Calculated properties

mercury zinc telluride HgZnTe2 (No. 115) / GW (G0W0 from r²SCAN) / theoretical minimum direct energy gap 0.801 eV
Au5Ge (C2/m) / PET-OMat-S (machine-learned potential) / G_Hill 6.56 GPa / Young's modulus (Voigt–Reuss–Hill average) 19.31 GPa / ν (Hill average) 0.472 / longitudinal wave speed cL in a polycrystal 2.765 km/s / polycrystalline shear wave velocity 0.638 km/s / Debye temperature from elastic constants 82.55 K
alpha-calcium fluoride / DD-PBE0 / theoretical bandgap energy 12.60 eV [experiment: band gap = 12.5 eV]
VPtGe (P21/m) / PET-OMat-S (machine-learned potential) / lowest optical phonon frequency at Γ (imaginary shown as negative) 90.02 1/cm
Sc-Zn-In compound ScZn2In (No. 123) / r²SCAN / ρλ perpendicular to the c-axis 10.12 10⁻¹⁶ Ω m² / c-axis resistivity scaling figure of merit (ρ0λ) 8.103 10⁻¹⁶ Ω m²
magnesium tin selenide MgSn2Se3 (No. 164) / HSE (remark: doubtful: it includes the strain energy of another functional's geometry) / formation energy per atom -0.68 eV per atom
ScTe (P-6m2) / GGA-PBEsol / intrinsic resistivity at 300 K 39.8 μΩ·cm
K2Cs2SSe (No. 99) / GGA-PBEsol / real refractive index (193 nm) 1.169 / k (193 nm) 0.955 / directionally averaged long-wavelength refractive index 1.997